{"compound": "monoclinic AgMgInTe3", "space_group": "Cm", "method": "r2SCAN meta-GGA", "calculated minimum direct band gap [eV]": 0.789}
{"compound": "monoclinic Mo4Pd5Pt3", "space_group": "C2", "method": "SOGGA", "density of states N(E) averaged over approximately EF ± 0.4 eV [states/eV per atom]": 0.614}
{"compound": "C5H4N2Se2", "space_group": "P21/m", "system": "-1% biaxial strain in the (010) plane", "method": "HSE06+D3(BJ)", "volume [A^3/atom]": 11.5}
{"compound": "hexagonal Y3NiZn2Al3", "space_group": "P-62m", "system": "+2% strain applied along the [0001] axis", "method": "DFT (PBEsol)", "remark": "doubtful", "energy difference ΔE with respect to the unstrained lattice [meV atom⁻¹]": 0.669}